Computed values

tetragonal ZnP$_{2}$ / HSE06 with spin-orbit coupling / proportion of Rashba-type spin texture at the CB edge calculated with HSE06: 0.00 %